Computed values

HSE06 predicts that polar o-Hf₀.₇₅Zr₀.₂₅O₂ with 3.12% of the cations replaced by Ge (stress-free, one quasi-random Hf23Zr8GeO64 cell) (remark: not checked against measurements) has an ε∞ (mean) of 4.47. DD-PBE0 on HSE06 geometries gives a defect pair of a Zn-for-Al substitution and a Zn-for-Al substitution in 2H-AlN (charge 0, spin 1, about Cs symmetry, nucleus: Al with 4 N at 1.87 to 1.90 Å, 4.38 Å from the atom with the most spin, mean of 2 alike) (remark: sensitive to the k-mesh) a ²⁷Al quadrupolar coupling constant of 4.84 MHz and a Voronoi atomic spin population ρ of -0.002 electrons.